## VSnPt$_2$Se$_8$ in C2/m
PBEsol+DMFT results
largest lasting magnetic moment of any d shell in the paramagnetic regime: 1.737 μ_B
largest instantaneous d-shell magnetic moment: 2.308 μ_B
ratio of the quasiparticle effective mass to the band mass: 2.566

## LaCoNiAs2 in Cmme, Si substituting for As (4-fold site), 1 in 12
PBEsol+DMFT results
largest lasting magnetic moment of any d shell in the paramagnetic regime: 0.143 μ_B
largest instantaneous d-shell magnetic moment: 1.379 μ_B